{"compound": "tetragonal ordered Cd0.5Zn0.5O", "space_group": "#115", "method": "PBEsol0+SOC", "theoretical band gap [eV]": 2.02}
{"compound": "monoclinic In2ZrF6", "space_group": "#12", "system": "-2% uniaxial strain along [100]", "method": "r2SCAN", "energy relative to the unstrained cell [meV/atom]": 1.128, "uniaxial stress, positive in tension [GPa]": -0.915}
{"compound": "orthorhombic RuAl5", "space_group": "#47", "method": "MACE-MPA-0 (machine-learned potential)", "remark": "without LO-TO splitting", "highest zone-center phonon [cm-1]": 394}
{"compound": "rhombohedral SrUO4 (strontium uranate)", "space_group": "#166", "method": "N12", "remark": "without LO-TO splitting", "highest zone-center phonon [cm-1]": 704}